Calculated properties

rev-vdW-DF2//r²SCAN+rVV10 gives (cyclopentadienyl)tris(dimethylamido)hafnium adsorbed on fluorine-functionalized amorphous SiO2 at a coverage of 4.1 F/nm² (1.45 nm² supercell) (remark: not checked against measurements; one patch of a glass that a learned potential made; the slab has a lower form) an adsorption energy for molecular (undissociated) adsorption, negative if favorable of -0.68 eV.